DFT results

Ba2NbN3 (space group C2/c), (001) surface, 13.1 Å film; HSE06; E$_{surf}$ 0.67 J/m2
tetragonal SrRhZn (space group P4/nmm), (100)-oriented surface, t$_{film}$ = 4.5 Å; HSE06 (remark: doubtful: it includes the strain energy of another functional's geometry); E$_{surf}$ 0.84 J/m2
tetragonal Ag$_2$ZnIn (space group I4/mmm), (100)-oriented surface, t$_{film}$ = 6.2 Å; HSE06 (remark: doubtful: it includes the strain energy of another functional's geometry); E$_{surf}$ 0.78 J/m2
Ca3Mg4 (space group I4/mmm), (101) surface, 7.4 Å film; r²SCAN; E$_{surf}$ 0.73 J/m2
trigonal NiCu$_5$ (space group P$\bar{3}$m1), (11$\bar{2}$0)-oriented surface, t$_{film}$ = 3.8 Å; HSE12s (remark: doubtful: it includes the strain energy of another functional's geometry); E$_{surf}$ 1.34 J/m2
tetragonal BaLaNiRuO$_6$ (space group I$\bar{4}$), (100)-oriented surface, t$_{film}$ = 5.5 Å; r2SCAN+rVV10 (remark: doubtful: the run may have ended in a false, metastable or unconverged electronic or spin state); E$_{surf}$ 1.47 J/m2
orthorhombic TiTaB$_3$ (space group Cmcm), (001)-oriented surface, t$_{film}$ = 10.7 Å; HSE06 (remark: doubtful: it includes the strain energy of another functional's geometry); E$_{surf}$ 4.00 J/m2
monoclinic Ca$_2$Ir$_2$InSn$_3$ (space group Cm), (010)-oriented surface, t$_{film}$ = 4.3 Å; GGA-PBEsol; E$_{surf}$ 1.06 J/m2
Ti2WAl (space group Fm-3m), (110) surface, 4.5 Å film; GGA-PBEsol; E$_{surf}$ 2.36 J/m2
tetragonal Cs$_2$PbF$_2$Cl$_2$ (space group I4/mmm), (100)-oriented surface, t$_{film}$ = 9.7 Å; PET-MAD-S 1.6 (machine-learned potential); E$_{surf}$ 0.21 J/m2
rhombohedral Ta$_7$Mo (space group R$\bar{3}$m), (11$\bar{2}$0)-oriented surface, t$_{film}$ = 9.2 Å; PET-OMat-S (machine-learned potential); E$_{surf}$ 2.28 J/m2
rhombohedral Ir$_2$Cu$_3$ (space group R$\bar{3}$m), (10$\bar{1}$1)-oriented surface, t$_{film}$ = 4.6 Å; HISS (remark: doubtful: it includes the strain energy of another functional's geometry); E$_{surf}$ 2.35 J/m2
tetragonal Mg$_3$TiNi$_4$ (space group P4/mmm), (110)-oriented surface, t$_{film}$ = 6.3 Å; r²SCAN; E$_{surf}$ 1.52 J/m2
orthorhombic Ti$_3$Al (space group Pmmn), (001)-oriented surface, t$_{film}$ = 10.1 Å; PET-OMat-S (machine-learned potential); E$_{surf}$ 1.83 J/m2
tetragonal AgCu$_2$ (space group I4/mmm), (110)-oriented surface, t$_{film}$ = 9.6 Å; r²SCAN; E$_{surf}$ 1.31 J/m2
rhombohedral BeHgS$_2$ (space group R3m), (11$\bar{2}$0)-oriented surface, t$_{film}$ = 7.5 Å; GGA-PBEsol; E$_{surf}$ 0.17 J/m2
YFe4Sn6 (space group I-42m), (001) surface, 9.4 Å film; GGA-PBEsol; E$_{surf}$ 1.20 J/m2
manganese carbonate (space group P2/c, No. 13), (010)-oriented surface, slab thickness = 14.3 Å; GGA-PBEsol (remark: not the ground state); E$_{surf}$ 0.72 J/m2
rhombohedral KIrF$_6$ (space group R$\bar{3}$m), (11$\bar{2}$0)-oriented surface, t$_{film}$ = 15.2 Å; r2SCAN+rVV10; E$_{surf}$ 0.20 J/m2
hexagonal LaBr3 (space group P63/m), (0001) surface, 11.1 Å film; GGA-PBEsol; E$_{surf}$ 0.34 J/m2
tetragonal CaLa$_2$ThN$_4$ (space group I4/mmm), (100)-oriented surface, t$_{film}$ = 12.8 Å; GGA-PBEsol; E$_{surf}$ 0.71 J/m2
triclinic Ag$_4$Al$_5$ (space group P$\bar{1}$), (100)-oriented surface, t$_{film}$ = 16.1 Å; MACE-MPA-0 (machine-learned potential); E$_{surf}$ 0.83 J/m2
Tl2PtCl4Br2 (space group I4/mmm), (101) surface, 22.8 Å film; HISS (remark: doubtful: it includes the strain energy of another functional's geometry); E$_{surf}$ 0.05 J/m2
rhombohedral Zr$_2$C (space group R$\bar{3}$m), (11$\bar{2}$0)-oriented surface, t$_{film}$ = 6.6 Å; GGA-PBEsol; E$_{surf}$ 2.65 J/m2
rhombohedral PdNiCu$_2$ (space group R$\bar{3}$m), (10$\bar{1}$0)-oriented surface, t$_{film}$ = 5.2 Å; WC (remark: doubtful: it includes the strain energy of another functional's geometry); E$_{surf}$ 2.28 J/m2
monoclinic CaZn$_3$Ge$_2$ (space group C2/m), (100)-oriented surface, t$_{film}$ = 21.5 Å; r2SCAN+rVV10; E$_{surf}$ 1.09 J/m2
monoclinic Li$_2$PbO$_3$ (space group C2/c), (010)-oriented surface, t$_{film}$ = 4.6 Å; r²SCAN; E$_{surf}$ 1.57 J/m2
MgCuP (space group P63mc), (11-20) surface, 11.8 Å film; HSE06 (remark: doubtful: it includes the strain energy of another functional's geometry); E$_{surf}$ 0.73 J/m2
tetragonal CaMnSb$_2$ (space group P4/nmm), (100)-oriented surface, t$_{film}$ = 10.7 Å; r²SCAN (remark: not the ground state; doubtful: it includes the strain energy of another functional's geometry); E$_{surf}$ 0.90 J/m2
hexagonal Zr$_4$RuAlC$_2$ (space group P$\bar{6}$m2), (11$\bar{2}$0)-oriented surface, t$_{film}$ = 6.5 Å; r2SCAN+SOC (remark: doubtful: it includes the strain energy of another functional's geometry); E$_{surf}$ 1.95 J/m2
tetragonal Ti$_3$NbRu$_4$ (space group P4/mmm), (110)-oriented surface, t$_{film}$ = 10.8 Å; HSE06 (remark: doubtful: it includes the strain energy of another functional's geometry); E$_{surf}$ 2.72 J/m2
monoclinic SrNi$_2$In$_2$ (space group C2/m), (001)-oriented surface, t$_{film}$ = 9.6 Å; HSE06 (remark: doubtful: it includes the strain energy of another functional's geometry); E$_{surf}$ 1.00 J/m2